According to DFT-PBEsol, potassium dichloroargentate (space group #123) has a ρ of 3.691 g cm⁻³, a nearest-neighbor distance averaged over all atoms of 2.892 Å, an average distance d_avg from Ag to the 6 nearest atoms of 2.904 Å and an average distance d_avg from K to the 6 nearest atoms of 2.904 Å.